Relaxed structures from a DFT study of an Al vacancy near the interface of pseudomorphic Al0.25Ga0.75N on GaN(0001)

They can include metastable forms and reference structures, such as a clean host or a free molecule. Learned potentials proposed many of the starting structures, and made any amorphous part.

A periodic cell (Al19Ga140N160, charge -3), relaxed in r2SCAN:
319
Lattice="12.7344 0 0 0 11.0283 0 0 0 25.7721" pbc="T T T"
N 3.183 1.838 0.619
N 6.374 1.843 0.724
N 9.55 1.838 0.675
N 12.726 1.843 0.724
N 1.581 4.598 0.723
N 4.784 4.598 0.723
N 7.959 4.595 0.72
N 11.14 4.595 0.72
N 3.183 7.351 0.717
N 6.369 7.352 0.673
N 9.55 7.355 0.719
N 12.73 7.352 0.673
N 1.591 10.099 0.722
N 4.774 10.099 0.722
N 7.961 10.108 0.717
N 11.139 10.108 0.717
Ga 1.607 0.927 1.295
Ga 4.758 0.927 1.295
Ga 7.962 0.922 1.329
Ga 11.138 0.922 1.329
Ga 3.182 3.658 1.295
Ga 6.367 3.676 1.341
Ga 9.55 3.67 1.33
Ga 12.733 3.676 1.341
Ga 1.586 6.435 1.327
Ga 4.779 6.435 1.327
Ga 7.953 6.436 1.329
Ga 11.146 6.436 1.329
Ga -0.001 9.185 1.328
Ga 3.182 9.187 1.338
Ga 6.366 9.185 1.328
Ga 9.55 9.192 1.34
N 1.594 0.921 3.277
N 4.771 0.921 3.277
N 7.961 0.918 3.296
N 11.138 0.918 3.296
N 3.182 3.672 3.277
N 6.368 3.677 3.303
N 9.55 3.674 3.296
N 12.731 3.677 3.303
N 1.588 6.436 3.294
N 4.776 6.436 3.294
N 7.957 6.434 3.295
N 11.143 6.434 3.295
N 3.182 9.189 3.301
N 6.368 9.187 3.295
N 9.55 9.189 3.302
N 12.731 9.187 3.295
Ga 0.003 1.835 3.915
Ga 3.183 1.838 3.913
Ga 6.362 1.835 3.915
Ga 9.55 1.837 3.928
Ga 1.595 4.593 3.914
Ga 4.77 4.593 3.914
Ga 7.958 4.595 3.924
Ga 11.141 4.595 3.924
Ga -0.001 7.352 3.927
Ga 3.183 7.352 3.923
Ga 6.366 7.352 3.927
Ga 9.55 7.351 3.924
Ga 1.59 10.114 3.914
Ga 4.774 10.114 3.914
Ga 7.957 10.109 3.924
Ga 11.142 10.109 3.924
N -0.001 1.837 5.878
N 3.183 1.838 5.875
N 6.366 1.837 5.878
N 9.55 1.838 5.885
N 1.592 4.595 5.877
N 4.773 4.595 5.877
N 7.959 4.596 5.883
N 11.141 4.596 5.883
N 3.183 7.351 5.882
N 6.367 7.352 5.885
N 9.55 7.352 5.883
N 12.733 7.352 5.885
N 1.59 10.11 5.877
N 4.775 10.11 5.877
N 7.958 10.109 5.883
N 11.141 10.109 5.883
Ga 1.591 0.919 6.514
Ga 4.774 0.919 6.514
Ga 7.956 0.919 6.518
Ga 11.143 0.919 6.518
Ga 0 3.675 6.515
Ga 3.182 3.675 6.513
Ga 6.365 3.675 6.515
Ga 9.55 3.676 6.52
Ga 1.591 6.431 6.516
Ga 4.774 6.431 6.516
Ga 7.958 6.433 6.521
Ga 11.141 6.433 6.521
Ga 0 9.191 6.518
Ga 3.182 9.191 6.514
Ga 6.365 9.191 6.518
Ga 9.55 9.19 6.521
N 1.59 0.918 8.466
N 4.774 0.918 8.466
N 7.958 0.918 8.47
N 11.142 0.918 8.47
N 3.182 3.676 8.466
N 6.366 3.676 8.47
N 9.55 3.676 8.471
N 12.733 3.676 8.47
N 1.59 6.432 8.468
N 4.775 6.432 8.468
N 7.959 6.433 8.472
N 11.14 6.433 8.472
N 3.182 9.19 8.469
N 6.366 9.19 8.47
N 9.55 9.19 8.475
N 12.733 9.19 8.47
Ga 0 1.836 9.115
Ga 3.183 1.838 9.111
Ga 6.365 1.836 9.115
Ga 9.55 1.837 9.114
Ga 1.593 4.595 9.114
Ga 4.772 4.595 9.114
Ga 7.959 4.595 9.116
Ga 11.141 4.595 9.116
Ga 0 7.352 9.114
Ga 3.183 7.35 9.113
Ga 6.365 7.352 9.114
Ga 9.55 7.351 9.12
Ga 1.59 10.11 9.115
Ga 4.775 10.11 9.115
Ga 7.956 10.11 9.118
Ga 11.143 10.11 9.118
N -0.001 1.834 11.06
N 3.183 1.837 11.052
N 6.366 1.834 11.06
N 9.55 1.838 11.058
N 1.593 4.596 11.059
N 4.772 4.596 11.06
N 7.962 4.597 11.063
N 11.138 4.597 11.063
N 3.183 7.348 11.058
N 6.367 7.352 11.058
N 9.55 7.35 11.068
N 12.733 7.352 11.058
N 1.588 10.11 11.06
N 4.777 10.11 11.06
N 7.956 10.11 11.064
N 11.143 10.11 11.064
Ga 1.594 0.92 11.719
Ga 4.771 0.92 11.719
Ga 7.959 0.92 11.72
Ga 11.141 0.92 11.72
Ga -0.001 3.676 11.703
Ga 3.182 3.672 11.718
Ga 6.366 3.676 11.703
Ga 9.55 3.674 11.72
Ga 1.59 6.433 11.718
Ga 4.775 6.434 11.718
Ga 7.955 6.434 11.721
Ga 11.144 6.434 11.721
Ga -0.001 9.188 11.72
Ga 3.182 9.188 11.704
Ga 6.365 9.188 11.72
Ga 9.55 9.192 11.712
N 6.368 3.677 13.631
N 12.731 3.677 13.631
N 3.182 9.185 13.632
N 9.549 9.192 13.648
N 1.623 0.936 13.658
N 4.742 0.936 13.658
N 7.99 0.936 13.662
N 11.109 0.936 13.662
N 3.182 3.639 13.658
N 9.55 3.64 13.666
N 1.559 6.452 13.661
N 4.806 6.452 13.661
N 7.927 6.451 13.668
N 11.172 6.452 13.668
N 6.368 9.153 13.663
N 12.731 9.153 13.663
Ga 0.003 1.84 14.305
Al 3.183 1.837 14.302
Ga 6.363 1.84 14.305
Al 9.55 1.836 14.291
Ga 1.59 4.592 14.305
Ga 4.775 4.592 14.305
Ga 7.954 4.592 14.304
Ga 11.145 4.592 14.304
Al 0.002 7.353 14.291
Ga 3.183 7.351 14.308
Al 6.363 7.353 14.291
Ga 9.55 7.354 14.306
Ga 1.595 10.108 14.305
Ga 4.77 10.108 14.305
Ga 7.955 10.112 14.309
Ga 11.145 10.112 14.309
N 3.183 1.837 16.166
N 9.55 1.838 16.169
N 6.373 1.885 16.226
N 12.727 1.885 16.226
N 1.545 4.576 16.226
N 4.82 4.576 16.226
N 7.932 4.581 16.246
N 11.167 4.581 16.246
N 3.183 7.374 16.247
N 6.368 7.352 16.17
N 9.55 7.393 16.25
N 12.732 7.352 16.17
N 1.628 10.075 16.227
N 4.737 10.075 16.227
N 7.986 10.096 16.25
N 11.113 10.095 16.25
Ga 1.613 0.927 16.923
Ga 4.753 0.927 16.923
Ga 7.95 0.934 16.879
Ga 11.149 0.934 16.879
Al 0.005 3.672 16.858
Ga 3.182 3.652 16.922
Al 6.36 3.672 16.858
Ga 9.55 3.665 16.865
Ga 1.584 6.42 16.879
Ga 4.78 6.42 16.879
Ga 7.947 6.439 16.866
Ga 11.153 6.44 16.866
Ga 0.013 9.189 16.88
Al 3.182 9.186 16.86
Ga 6.352 9.189 16.88
Al 9.55 9.2 16.863
N 6.377 3.682 18.741
N 12.722 3.682 18.741
N 3.182 9.175 18.742
N 9.55 9.192 18.748
N 1.429 0.819 18.756
N 4.936 0.819 18.756
N 8.024 0.949 18.819
N 11.075 0.949 18.819
N 9.55 3.642 18.817
N 3.182 3.867 18.755
N 7.937 6.442 18.817
N 11.162 6.443 18.817
N 1.528 6.483 18.819
N 4.837 6.483 18.819
N 6.398 9.119 18.819
N 12.701 9.12 18.819
Ga 0.033 1.831 19.408
Ga 6.332 1.831 19.408
Al 9.55 1.841 19.421
Ga 1.61 4.577 19.407
Ga 4.755 4.576 19.407
Ga 7.944 4.582 19.416
Ga 11.155 4.582 19.416
Ga 3.183 7.35 19.403
Al 6.38 7.351 19.42
Ga 9.55 7.364 19.415
Al 12.72 7.351 19.42
Ga 1.6 10.129 19.405
Ga 4.766 10.129 19.405
Ga 7.953 10.123 19.405
Ga 11.146 10.123 19.405
N 9.55 1.842 21.317
N 6.378 7.35 21.316
N 12.722 7.35 21.317
N 6.381 1.88 21.383
N 12.719 1.88 21.383
N 1.545 4.588 21.383
N 4.82 4.588 21.383
N 7.928 4.575 21.384
N 11.171 4.576 21.384
N 3.183 7.386 21.379
N 9.55 7.391 21.382
N 1.618 10.072 21.382
N 4.747 10.071 21.382
N 7.993 10.093 21.378
N 11.106 10.093 21.378
N 3.183 1.837 21.638
Ga 1.611 0.928 21.931
Ga 4.754 0.927 21.931
Ga 3.182 3.654 21.931
Ga 7.958 0.928 21.966
Ga 11.142 0.928 21.966
Al 0.008 3.671 21.97
Al 6.357 3.671 21.97
Ga 9.55 3.667 21.973
Ga 1.584 6.432 21.963
Ga 4.781 6.432 21.963
Ga 7.952 6.433 21.972
Ga 11.147 6.434 21.972
Ga 0.002 9.186 21.964
Al 3.182 9.194 21.965
Ga 6.363 9.186 21.964
Al 9.55 9.196 21.968
N 8.002 0.938 23.941
N 11.098 0.938 23.941
N 9.55 3.635 23.943
N 6.368 3.677 23.88
N 12.731 3.677 23.88
N 7.927 6.45 23.942
N 1.55 6.463 23.939
N 4.815 6.463 23.939
N 11.172 6.45 23.942
N 6.376 9.143 23.939
N 12.723 9.143 23.939
N 3.182 9.189 23.876
N 9.55 9.188 23.873
N 1.581 0.913 23.961
N 4.784 0.912 23.961
N 3.182 3.688 23.961
Al 3.183 1.838 24.4
Ga 6.368 1.835 24.524
Al 9.55 1.836 24.536
Ga 12.732 1.835 24.524
Ga 1.591 4.6 24.523
Ga 4.774 4.6 24.523
Ga 7.952 4.589 24.526
Ga 11.147 4.589 24.525
Ga 3.183 7.358 24.518
Al 6.369 7.353 24.534
Ga 9.55 7.356 24.525
Al 12.731 7.353 24.534
Ga 1.588 10.106 24.521
Ga 4.777 10.106 24.521
Ga 7.96 10.109 24.52
Ga 11.139 10.109 24.52

A periodic cell (Al19Ga140N160, charge -2, net moment 1 μB), relaxed in r2SCAN:
319
Lattice="12.7344 0 0 0 11.0283 0 0 0 25.7721" pbc="T T T"
N 3.183 1.835 0.642
N 6.373 1.841 0.727
N 9.55 1.837 0.675
N 12.729 1.84 0.719
N 1.584 4.594 0.719
N 4.781 4.595 0.721
N 7.959 4.594 0.721
N 11.141 4.593 0.718
N 3.182 7.35 0.717
N 6.368 7.35 0.675
N 12.731 7.35 0.672
N 9.55 7.353 0.719
N 1.591 10.1 0.72
N 4.773 10.099 0.726
N 7.96 10.107 0.72
N 11.139 10.107 0.717
Ga 1.602 0.923 1.312
Ga 4.763 0.923 1.314
Ga 7.963 0.921 1.336
Ga 11.139 0.921 1.332
Ga -0.001 3.674 1.342
Ga 3.182 3.661 1.312
Ga 6.366 3.676 1.346
Ga 9.55 3.668 1.334
Ga 1.585 6.432 1.331
Ga 4.778 6.433 1.332
Ga 7.953 6.434 1.335
Ga 11.146 6.434 1.332
Ga -0.001 9.183 1.331
Ga 3.181 9.186 1.344
Ga 6.366 9.182 1.336
Ga 9.55 9.19 1.345
N 1.593 0.919 3.285
N 4.771 0.919 3.287
N 7.96 0.918 3.298
N 11.138 0.918 3.296
N 3.182 3.671 3.285
N 6.367 3.675 3.305
N 9.549 3.672 3.297
N 12.731 3.675 3.302
N 1.588 6.433 3.295
N 4.776 6.434 3.296
N 7.956 6.433 3.297
N 11.142 6.433 3.295
N 3.181 9.188 3.303
N 6.367 9.186 3.298
N 9.549 9.188 3.303
N 12.731 9.186 3.295
Ga 0.001 1.834 3.921
Ga 3.181 1.836 3.921
Ga 6.363 1.835 3.922
Ga 9.55 1.836 3.931
Ga 1.593 4.592 3.92
Ga 4.77 4.593 3.921
Ga 7.958 4.594 3.928
Ga 11.141 4.594 3.927
Ga 3.181 7.35 3.926
Ga 9.549 7.35 3.928
Ga 6.365 7.35 3.931
Ga 12.733 7.351 3.929
Ga 1.589 10.111 3.921
Ga 4.774 10.11 3.921
Ga 7.957 10.108 3.929
Ga 11.142 10.108 3.927
N 3.181 1.837 5.881
N 6.365 1.836 5.883
N 9.548 1.837 5.888
N 12.732 1.836 5.881
N 1.59 4.594 5.881
N 4.772 4.594 5.882
N 7.957 4.595 5.886
N 11.139 4.595 5.885
N 3.181 7.351 5.884
N 6.365 7.351 5.888
N 9.548 7.351 5.886
N 12.731 7.351 5.886
N 1.589 10.109 5.881
N 4.774 10.108 5.882
N 7.957 10.108 5.886
N 11.14 10.108 5.885
Ga 1.589 0.918 6.517
Ga 4.772 0.918 6.518
Ga 7.955 0.918 6.521
Ga 11.141 0.918 6.52
Ga 3.181 3.675 6.517
Ga 6.364 3.675 6.519
Ga 9.548 3.676 6.521
Ga 12.732 3.674 6.518
Ga 1.589 6.431 6.519
Ga 4.772 6.431 6.52
Ga 7.957 6.432 6.522
Ga 11.14 6.432 6.521
Ga 3.181 9.19 6.518
Ga 6.364 9.19 6.521
Ga 9.548 9.189 6.523
Ga 12.732 9.19 6.52
N 1.588 0.918 8.47
N 4.772 0.918 8.471
N 7.955 0.918 8.474
N 11.139 0.918 8.473
N 3.18 3.675 8.47
N 6.364 3.675 8.475
N 9.547 3.676 8.474
N 12.73 3.675 8.473
N 1.588 6.432 8.471
N 4.772 6.432 8.472
N 7.956 6.433 8.475
N 11.138 6.433 8.474
N 3.18 9.19 8.473
N 6.364 9.19 8.474
N 9.547 9.189 8.477
N 12.731 9.19 8.473
Ga 3.18 1.837 9.111
Ga 6.363 1.836 9.116
Ga 9.547 1.837 9.114
Ga 12.731 1.836 9.114
Ga 1.59 4.595 9.114
Ga 4.77 4.595 9.115
Ga 7.957 4.595 9.116
Ga 11.138 4.595 9.116
Ga 3.18 7.35 9.113
Ga 6.364 7.352 9.114
Ga 9.547 7.35 9.119
Ga 12.731 7.352 9.114
Ga 1.587 10.109 9.115
Ga 4.773 10.11 9.116
Ga 7.954 10.109 9.118
Ga 11.14 10.109 9.117
N 3.179 1.837 11.057
N 6.363 1.834 11.065
N 9.546 1.838 11.061
N 12.73 1.834 11.062
N 1.59 4.597 11.062
N 4.769 4.596 11.063
N 7.958 4.597 11.066
N 11.135 4.597 11.065
N 3.18 7.348 11.062
N 6.364 7.352 11.062
N 9.547 7.35 11.07
N 12.73 7.352 11.06
N 1.585 10.109 11.063
N 4.774 10.11 11.065
N 7.953 10.11 11.068
N 11.14 10.11 11.066
Ga 1.589 0.919 11.714
Ga 4.768 0.92 11.716
Ga 7.956 0.92 11.716
Ga 11.137 0.919 11.716
Ga 3.179 3.674 11.714
Ga 6.363 3.676 11.701
Ga 9.547 3.674 11.716
Ga 12.73 3.676 11.7
Ga 1.587 6.434 11.714
Ga 4.772 6.434 11.715
Ga 7.953 6.434 11.718
Ga 11.141 6.434 11.717
Ga 3.179 9.188 11.701
Ga 6.363 9.188 11.716
Ga 9.547 9.191 11.708
Ga 12.73 9.188 11.716
N 6.365 3.677 13.635
N 12.727 3.677 13.631
N 3.179 9.186 13.635
N 9.546 9.192 13.648
N 1.617 0.936 13.659
N 4.737 0.938 13.665
N 7.986 0.937 13.667
N 11.104 0.936 13.663
N 3.178 3.641 13.659
N 9.546 3.64 13.667
N 1.556 6.453 13.661
N 4.802 6.453 13.662
N 7.924 6.452 13.669
N 11.168 6.451 13.668
N 6.364 9.155 13.667
N 12.727 9.153 13.663
Al 3.172 1.841 14.287
Ga 6.361 1.842 14.293
Al 9.547 1.838 14.285
Ga 12.73 1.841 14.296
Ga 1.585 4.594 14.296
Ga 4.771 4.595 14.296
Ga 7.953 4.594 14.298
Ga 11.142 4.593 14.298
Ga 3.178 7.35 14.302
Al 6.36 7.352 14.285
Ga 9.547 7.354 14.3
Al 12.732 7.353 14.286
Ga 1.589 10.107 14.297
Ga 4.766 10.107 14.293
Ga 7.954 10.111 14.301
Ga 11.141 10.111 14.303
N 3.17 1.841 16.165
N 9.543 1.839 16.169
N 6.362 1.88 16.234
N 12.721 1.883 16.223
N 1.543 4.577 16.223
N 4.817 4.58 16.223
N 7.926 4.58 16.246
N 11.165 4.58 16.244
N 3.18 7.378 16.246
N 6.364 7.356 16.169
N 9.546 7.393 16.248
N 12.728 7.351 16.168
N 1.623 10.075 16.224
N 4.734 10.086 16.234
N 7.983 10.096 16.249
N 11.108 10.095 16.248
Ga 4.734 0.938 16.839
Ga 1.591 0.92 16.907
Ga 7.954 0.932 16.863
Ga 11.143 0.931 16.872
Al 0 3.672 16.853
Ga 3.177 3.669 16.907
Al 6.357 3.68 16.852
Ga 9.547 3.668 16.861
Ga 1.579 6.421 16.872
Ga 4.776 6.424 16.872
Ga 7.946 6.441 16.859
Ga 11.149 6.438 16.861
Ga 0.005 9.185 16.872
Al 3.172 9.185 16.854
Ga 6.354 9.187 16.864
Al 9.548 9.197 16.857
N 1.441 0.816 18.748
N 4.979 0.798 18.731
N 6.373 3.691 18.74
N 12.724 3.676 18.738
N 3.195 3.846 18.749
N 3.172 9.176 18.74
N 9.541 9.193 18.745
N 7.993 0.948 18.815
N 11.07 0.945 18.814
N 9.543 3.643 18.814
N 11.159 6.44 18.814
N 1.529 6.471 18.815
N 4.832 6.49 18.815
N 7.929 6.457 18.812
N 12.697 9.115 18.814
N 6.376 9.151 18.815
Ga 0.035 1.83 19.407
Al 9.546 1.845 19.42
Ga 6.375 1.883 19.444
Ga 1.614 4.563 19.407
Ga 4.753 4.592 19.412
Ga 7.949 4.598 19.418
Ga 11.155 4.58 19.416
Ga 3.172 7.342 19.406
Al 12.718 7.343 19.419
Al 6.372 7.359 19.421
Ga 9.55 7.363 19.416
Ga 1.58 10.12 19.409
Ga 4.74 10.069 19.441
Ga 7.959 10.118 19.416
Ga 11.142 10.118 19.406
N 9.548 1.84 21.312
N 12.724 7.346 21.314
N 6.374 7.354 21.312
N 6.379 1.881 21.39
N 12.726 1.875 21.378
N 1.552 4.577 21.378
N 4.82 4.587 21.381
N 7.927 4.577 21.381
N 11.172 4.572 21.38
N 3.181 7.385 21.376
N 9.549 7.391 21.379
N 1.617 10.07 21.379
N 4.744 10.073 21.388
N 7.991 10.093 21.38
N 11.105 10.091 21.375
N 3.201 1.825 21.517
Ga 1.627 0.93 21.926
Ga 3.187 3.635 21.927
Ga 4.752 0.928 21.965
Ga 7.965 0.926 21.979
Ga 11.145 0.926 21.967
Al 0.009 3.667 21.969
Al 6.358 3.679 21.981
Ga 9.551 3.667 21.975
Ga 1.584 6.424 21.965
Ga 4.778 6.432 21.968
Ga 7.952 6.436 21.976
Ga 11.148 6.431 21.974
Ga 0.001 9.182 21.968
Al 3.174 9.187 21.976
Ga 6.366 9.183 21.978
Al 9.552 9.193 21.973
N 1.601 0.921 23.948
N 8 0.937 23.943
N 11.101 0.937 23.937
N 9.55 3.634 23.941
N 3.184 3.663 23.949
N 6.369 3.675 23.881
N 12.732 3.674 23.875
N 7.925 6.45 23.94
N 11.173 6.449 23.94
N 1.552 6.456 23.936
N 4.813 6.459 23.938
N 6.373 9.143 23.942
N 12.726 9.143 23.938
N 3.183 9.187 23.878
N 9.549 9.187 23.873
N 4.774 0.917 23.965
Ga 0.003 1.834 24.522
Al 3.183 1.835 24.465
Ga 6.369 1.837 24.535
Al 9.553 1.835 24.54
Ga 1.593 4.592 24.522
Ga 4.771 4.594 24.525
Ga 7.954 4.589 24.532
Ga 11.149 4.588 24.528
Al 6.367 7.349 24.541
Al 12.733 7.35 24.536
Ga 3.181 7.354 24.525
Ga 9.55 7.354 24.529
Ga 1.589 10.108 24.523
Ga 4.774 10.103 24.534
Ga 7.962 10.107 24.53
Ga 11.14 10.107 24.525

A periodic cell (Al19Ga140N160, charge -2, net moment 1 μB), relaxed in r2SCAN:
319
Lattice="12.7344 0 0 0 11.0283 0 0 0 25.7721" pbc="T T T"
N 3.183 1.838 0.647
N 6.367 1.84 0.711
N 9.55 1.838 0.67
N 12.732 1.84 0.711
N 1.588 4.594 0.71
N 4.777 4.594 0.71
N 7.957 4.594 0.716
N 11.143 4.594 0.715
N 3.183 7.353 0.712
N 6.367 7.352 0.668
N 9.55 7.354 0.715
N 12.732 7.352 0.668
N 1.592 10.106 0.71
N 4.773 10.106 0.71
N 7.96 10.108 0.713
N 11.139 10.108 0.713
Ga 1.599 0.923 1.318
Ga 4.766 0.923 1.318
Ga 7.962 0.922 1.329
Ga 11.137 0.922 1.329
Ga 0 3.675 1.339
Ga 3.183 3.667 1.318
Ga 6.365 3.675 1.339
Ga 9.55 3.67 1.331
Ga 1.586 6.435 1.327
Ga 4.779 6.435 1.327
Ga 7.953 6.436 1.331
Ga 11.146 6.436 1.331
Ga -0.001 9.185 1.328
Ga 3.182 9.19 1.337
Ga 6.366 9.185 1.328
Ga 9.55 9.191 1.343
N 1.593 0.92 3.284
N 4.771 0.92 3.284
N 7.96 0.919 3.291
N 11.139 0.919 3.291
N -0.001 3.676 3.297
N 3.182 3.673 3.284
N 6.366 3.676 3.297
N 9.55 3.674 3.292
N 1.589 6.434 3.29
N 4.776 6.434 3.29
N 7.956 6.434 3.292
N 11.143 6.434 3.292
N 3.182 9.19 3.296
N 6.366 9.188 3.29
N 9.55 9.19 3.299
N 12.733 9.188 3.29
Ga 0.001 1.836 3.922
Ga 3.183 1.838 3.924
Ga 6.365 1.836 3.922
Ga 9.55 1.837 3.929
Ga 1.593 4.594 3.922
Ga 4.772 4.594 3.922
Ga 7.958 4.595 3.926
Ga 11.141 4.595 3.926
Ga 0 7.352 3.928
Ga 3.183 7.351 3.923
Ga 6.365 7.352 3.928
Ga 9.55 7.351 3.927
Ga 1.59 10.111 3.921
Ga 4.775 10.111 3.921
Ga 7.957 10.109 3.925
Ga 11.143 10.109 3.925
N -0.001 1.837 5.88
N 3.183 1.838 5.88
N 6.366 1.837 5.88
N 9.55 1.838 5.884
N 1.591 4.595 5.879
N 4.774 4.595 5.879
N 7.958 4.595 5.882
N 11.141 4.595 5.882
N -0.001 7.352 5.883
N 3.183 7.352 5.88
N 6.366 7.352 5.883
N 9.55 7.352 5.883
N 1.591 10.109 5.879
N 4.775 10.109 5.879
N 7.958 10.109 5.882
N 11.142 10.109 5.882
Ga 1.591 0.918 6.52
Ga 4.774 0.918 6.52
Ga 7.957 0.918 6.521
Ga 11.142 0.918 6.521
Ga 0 3.675 6.52
Ga 3.182 3.676 6.52
Ga 6.365 3.675 6.52
Ga 9.55 3.676 6.522
Ga 1.591 6.432 6.52
Ga 4.774 6.432 6.52
Ga 7.958 6.433 6.522
Ga 11.141 6.433 6.522
Ga -0.001 9.191 6.521
Ga 3.182 9.19 6.52
Ga 6.365 9.191 6.521
Ga 9.55 9.19 6.522
N 1.591 0.918 8.47
N 4.774 0.918 8.47
N 7.957 0.918 8.472
N 11.142 0.918 8.472
N -0.001 3.676 8.474
N 3.182 3.676 8.47
N 6.366 3.676 8.474
N 9.55 3.676 8.473
N 1.591 6.433 8.471
N 4.774 6.433 8.471
N 7.958 6.433 8.473
N 11.141 6.433 8.473
N -0.001 9.19 8.472
N 3.182 9.19 8.473
N 6.366 9.19 8.472
N 9.55 9.19 8.476
Ga 0 1.836 9.118
Ga 3.183 1.838 9.116
Ga 6.365 1.836 9.119
Ga 9.55 1.838 9.117
Ga 1.593 4.595 9.118
Ga 4.772 4.595 9.118
Ga 7.959 4.595 9.118
Ga 11.141 4.595 9.119
Ga 0 7.352 9.117
Ga 3.183 7.351 9.118
Ga 6.365 7.352 9.117
Ga 9.55 7.351 9.12
Ga 1.59 10.11 9.119
Ga 4.775 10.11 9.119
Ga 7.956 10.11 9.12
Ga 11.143 10.11 9.12
N 0 1.834 11.065
N 3.183 1.837 11.058
N 6.366 1.834 11.065
N 9.55 1.838 11.062
N 1.594 4.596 11.065
N 4.771 4.596 11.065
N 7.961 4.597 11.066
N 11.139 4.597 11.066
N 3.183 7.348 11.064
N -0.001 7.352 11.062
N 6.366 7.352 11.062
N 9.55 7.35 11.069
N 1.589 10.11 11.065
N 4.777 10.11 11.065
N 7.956 10.11 11.067
N 11.144 10.11 11.067
Ga 1.594 0.92 11.722
Ga 4.771 0.92 11.722
Ga 7.958 0.92 11.72
Ga 11.141 0.92 11.72
Ga 0 3.675 11.707
Ga 3.182 3.672 11.722
Ga 6.365 3.675 11.707
Ga 9.55 3.674 11.719
Ga 1.59 6.433 11.72
Ga 4.775 6.433 11.72
Ga 7.955 6.434 11.72
Ga 11.144 6.434 11.72
Ga 0 9.189 11.721
Ga 3.182 9.189 11.708
Ga 6.365 9.189 11.721
Ga 9.55 9.191 11.711
N 6.367 3.676 13.639
N 12.732 3.676 13.638
N 3.182 9.187 13.64
N 9.549 9.192 13.649
N 1.624 0.937 13.666
N 4.741 0.937 13.666
N 7.989 0.937 13.667
N 11.11 0.937 13.667
N 3.182 3.638 13.666
N 9.549 3.64 13.668
N 1.56 6.451 13.666
N 4.805 6.451 13.666
N 7.927 6.451 13.669
N 11.172 6.451 13.669
N 6.367 9.154 13.667
N 12.732 9.154 13.667
Ga 0.004 1.839 14.307
Al 3.183 1.837 14.307
Ga 6.361 1.839 14.307
Al 9.55 1.837 14.287
Ga 1.592 4.591 14.307
Ga 4.773 4.591 14.307
Ga 7.954 4.592 14.3
Ga 11.145 4.592 14.3
Al 0.002 7.353 14.288
Ga 3.183 7.352 14.306
Al 6.363 7.353 14.288
Ga 9.55 7.354 14.301
Ga 1.595 10.111 14.308
Ga 4.77 10.111 14.308
Ga 7.955 10.111 14.305
Ga 11.144 10.111 14.305
N 3.183 1.837 16.179
N 9.55 1.839 16.169
N 6.369 1.881 16.237
N 12.731 1.881 16.236
N 1.55 4.575 16.236
N 4.814 4.575 16.236
N 7.93 4.58 16.246
N 11.169 4.58 16.246
N 3.183 7.377 16.249
N 6.368 7.352 16.17
N 9.55 7.392 16.248
N 12.732 7.352 16.17
N 1.627 10.082 16.238
N 4.738 10.081 16.238
N 7.987 10.095 16.25
N 11.112 10.095 16.25
Ga 1.615 0.93 16.931
Ga 4.75 0.929 16.931
Ga 7.953 0.932 16.87
Ga 11.146 0.932 16.87
Ga 3.182 3.649 16.931
Al 0.003 3.673 16.855
Al 6.361 3.673 16.855
Ga 9.55 3.666 16.858
Ga 1.584 6.423 16.871
Ga 4.781 6.423 16.871
Ga 7.948 6.439 16.859
Ga 11.151 6.439 16.859
Ga 0.01 9.188 16.871
Al 3.182 9.187 16.857
Ga 6.355 9.188 16.871
Al 9.55 9.198 16.857
N 6.377 3.682 18.742
N 12.721 3.682 18.742
N 3.182 9.175 18.743
N 9.549 9.191 18.745
N 1.448 0.832 18.784
N 4.917 0.831 18.785
N 8.023 0.947 18.816
N 11.076 0.947 18.816
N 9.55 3.642 18.814
N 3.182 3.843 18.784
N 7.937 6.444 18.814
N 11.162 6.444 18.814
N 1.53 6.482 18.817
N 4.835 6.482 18.817
N 6.396 9.122 18.816
N 12.703 9.122 18.816
Ga 0.021 1.834 19.399
Ga 6.344 1.834 19.399
Al 9.55 1.843 19.414
Ga 1.602 4.584 19.398
Ga 4.763 4.584 19.398
Ga 7.948 4.585 19.41
Ga 11.151 4.585 19.41
Ga 3.183 7.349 19.397
Al 6.381 7.351 19.413
Ga 9.55 7.363 19.409
Al 12.719 7.351 19.413
Ga 1.595 10.119 19.397
Ga 4.77 10.118 19.397
Ga 7.956 10.12 19.399
Ga 11.143 10.12 19.399
N 9.55 1.844 21.312
N 6.378 7.349 21.311
N 12.722 7.349 21.311
N 6.383 1.882 21.38
N 12.717 1.882 21.38
N 1.543 4.588 21.379
N 4.822 4.588 21.38
N 7.929 4.577 21.379
N 11.17 4.577 21.379
N 3.183 7.384 21.374
N 9.55 7.392 21.377
N 1.618 10.069 21.379
N 4.747 10.068 21.379
N 7.993 10.093 21.374
N 11.106 10.093 21.374
N 3.183 1.836 21.565
Ga 1.562 0.9 21.925
Ga 4.803 0.899 21.926
Ga 3.182 3.709 21.925
Ga 7.967 0.925 21.964
Ga 11.133 0.925 21.963
Al 0 3.675 21.967
Al 6.365 3.675 21.968
Ga 9.55 3.67 21.97
Ga 1.581 6.44 21.96
Ga 4.784 6.44 21.96
Ga 7.955 6.434 21.97
Ga 11.145 6.434 21.97
Al 3.182 9.186 21.962
Ga 6.371 9.18 21.962
Al 9.55 9.194 21.965
Ga 12.729 9.18 21.962
N 1.613 0.931 23.928
N 4.752 0.931 23.928
N 7.997 0.938 23.935
N 11.103 0.938 23.935
N 3.182 3.649 23.928
N 9.55 3.636 23.938
N 6.369 3.677 23.872
N 12.73 3.677 23.872
N 1.553 6.457 23.934
N 4.812 6.457 23.934
N 7.926 6.452 23.937
N 11.174 6.452 23.937
N 6.371 9.147 23.934
N 12.728 9.147 23.934
N 3.182 9.188 23.869
N 9.55 9.189 23.869
Al 3.183 1.837 24.497
Ga 6.367 1.84 24.517
Al 9.55 1.837 24.536
Ga 12.733 1.84 24.517
Ga 1.588 4.595 24.516
Ga 4.777 4.595 24.516
Ga 7.954 4.592 24.526
Ga 11.145 4.592 24.526
Ga 3.183 7.356 24.52
Al 6.367 7.352 24.534
Ga 9.55 7.357 24.525
Al 12.732 7.352 24.534
Ga 1.593 10.105 24.515
Ga 4.772 10.105 24.515
Ga 7.962 10.107 24.522
Ga 11.138 10.107 24.522
